Simulation summary

Crystal & Space group & System & Method & MLIP migration barrier of interstitial Cu along the lowest-energy path [eV] \\
\hline
YZr4N6 & No. 63 & ion: Cu, by: interstitial, directions: 1 & a learned potential (on structures that it relaxed and DFT didn't) & 3.86 \\